compound, symmetry, system, functional, remark, result
Cu5 F4 H1, R-3m, -, DFT-PBEsol, -, average DOS within approximately ±0.2 eV of the Fermi level 0.350 states/eV per atom
Ti5NbRu6, Immm, -, DFT-PBEsol, -, volume 14 A^3/atom
ZnTiO3, R-3, R-3 order with 38% unlike pairs, DFT-r2SCAN, -, E_form -2.7 eV atom⁻¹
Cl6 Fr2 Te1, Fm-3m, under biaxial strain of +1.6% in the (110) plane, DFT-r2SCAN, doubtful, electron effective mass m* 0.74 mₑ